Calculated properties

formula; space group; system; functional; remark; result
α-Al2O3; R-3c; Se on O's site, charge 0; r²SCAN; -; "⟨q_Bader⟩ over 4 Al atoms at 2.2 Å from the defect centre 2.47 e; ⟨q_Bader⟩ over 2 O atoms at 2.7 Å from the defect centre -1.67 e; ⟨q_Bader⟩ over 6 O atoms at 2.8 Å from the defect centre -1.67 e; ⟨q_Bader⟩ over 2 O atoms at 2.9 Å from the defect centre -1.68 e; net atomic charge from Bader analysis for one O atom 3.0 Å from the center of the defect -1.68 e; ⟨q_Bader⟩ over 2 O atoms at 3.9 Å from the defect centre -1.67 e"
clean AlN(101̄0); -; "surface Al atom (bonded to 3 N, and to C of the adsorbate; level with the adsorbate-free surface's top heavy atom; one of 2 alike) beside intact adsorbed RuCp2, adsorbate coverage of 1.08 per nm²"; r2SCAN on r2SCAN+rVV10 geometries; partly dissociated, with a bond stretched by over 18%; "Bader charge on Al in the ground state 2.37 e; final-state Bader charge of Al, including the core-hole charge 2.49 e"